* hexagonal AlBaGaO4 in P63: SevenNet-0+D3(BJ) (machine-learned potential) (remark: doubtful: the cell and its end members may not have kept one structure) energy of mixing from BaAl2O4 and BaGa2O4 in the P6322 structure 2.334 meV/atom
* trigonal AlBa2Ga3O8 in P3: DFT (PBEsol) (remark: doubtful: the cell and its end members may not have kept one structure) energy of mixing from BaAl2O4 and BaGa2O4 in the P6322 structure 1.938 meV/atom